According to DFT-PBE, a neutral Ge interstitial in GeSi3 [Amm2] (under +0.75% of biaxial strain in the (11-20) plane, 32-atom cell) has a calculated energy of the lowest unoccupied state relative to the highest occupied state of 0.000 eV.

At the rev-vdW-DF2 level, the point defect Fe_Mo (next to 3 S and 3 Te) in trigonal ordered MoS₀.₅Te₁.₅ [P3m1] (dopant: Fe, 12.5%) (remark: doubtful: the moment doesn't fit the electron count, so bands are partly filled on this k-mesh) shows a calculated energy of the lowest unoccupied state relative to the highest occupied state of 0.000 eV.

According to DFT-PBE, a neutral In-on-Sb antisite in InAlSbBi [R3m] (28-atom cell) has a calculated energy of the lowest unoccupied state relative to the highest occupied state of 0.000 eV.

At the DFT-PBEsol level, Zr substituting for Sc (site 1 of 2) in YSc2InN4 [P4mm] (1 in 8) shows a calculated energy of the lowest unoccupied state relative to the highest occupied state of 0.000 eV.

At the PBE+D3 level, a neutral Se-on-S antisite in Cd2SSe [P4/mmm] (32-atom cell) shows a calculated energy of the lowest unoccupied state relative to the highest occupied state of 0.000 eV.

At the DFT-PBEsol level, S substituting for P in ZnGeP2 [P-4m2] (1 in 16) shows a calculated energy of the lowest unoccupied state relative to the highest occupied state of 0.000 eV.

At the revPBE level, the point defect Ti_Sc in B1 scandium mononitride (dopant: Ti, 12.5%) shows a calculated energy of the lowest unoccupied state relative to the highest occupied state of 0.000 eV.

At the DFT-PBE level, Fe substituting for Mn in 2-MnP4 [P-1] (25% Fe) shows a calculated energy of the lowest unoccupied state relative to the highest occupied state of 0.000 eV.